formula	space group	functional	formation energy [eV/atom]
orthorhombic SrInAl	Ima2	DFT-r2SCAN	-0.4
Co2MnPaO6	P1	r2SCAN+U	-2.3
tetragonal Ba2La2Cu2Fe2O11	P4mm	r2SCAN+U	-2.3
monoclinic PuICl	C2/m	r2SCAN+rVV10	-1.8
NdCoSi3	I4mm	DFT-r2SCAN	-0.6
monoclinic K2ThMo3O12	C2/c	DFT-r2SCAN	-2.5
monoclinic La3CoAg	C2/m	DFT-r2SCAN	-0.1
monoclinic C6H5O3PSn	Cc	r2SCAN+rVV10	-0.6
orthorhombic Ca2CuIn3	Pmm2	DFT-r2SCAN	-0.4
Sr2La2CuMnO8	C2/m	r2SCAN+U	-2.8
monoclinic Na3TmBi2Se6	C2/m	r2SCAN+rVV10	-1.2
hexagonal NbV2	P63/mmc	DFT-r2SCAN	-0.1
C2H5KN3O3PS2	P-1	r2SCAN+rVV10	-0.8
monoclinic FeAuO3	C2/m	r2SCAN+U	-0.9
tetragonal SrZnAs2	I4/mmm	DFT-r2SCAN	-0.8
Ta2Nb10Sn3As	Pmmm	DFT-r2SCAN	-0.2
La2Au4SnSb	P-3m1	DFT-r2SCAN	-0.8
ScNiCu	Cmcm	DFT-r2SCAN	-0.4
trigonal Mn2BrF3	P-3m1	r2SCAN+U+rVV10	-2.4
LiGdAuIn	F-43m	DFT-r2SCAN	-0.7
monoclinic CuMoO3F2	P21/m	r2SCAN+U	-1.9
rhombohedral TlCd3(CO3)4	R32	DFT-r2SCAN	-1.4
orthorhombic Cs2TiSeS2	Cmcm	r2SCAN+rVV10	-1.6
rhombohedral Sc4Ni2Pt	R-3m	DFT-r2SCAN	-0.6
hexagonal Sc3Rh2PtGa3	P-62m	DFT-r2SCAN	-1.0
orthorhombic La2CuGe3	Fmmm	DFT-r2SCAN	-0.8
KLiPu2Cl8	P2/m	r2SCAN+rVV10	-2.3
monoclinic CuAsTe	C2/m	DFT-r2SCAN	0.0
rhombohedral Mg3NpO6	R-3	DFT-r2SCAN	-3.0
hexagonal LaPdBi	P63/mmc	r2SCAN+rVV10	-1.0
monoclinic Cs3LiTh2S6	C2/m	r2SCAN+rVV10	-1.9
trigonal Rb2NiOsO6	P-3m1	r2SCAN+U	-1.4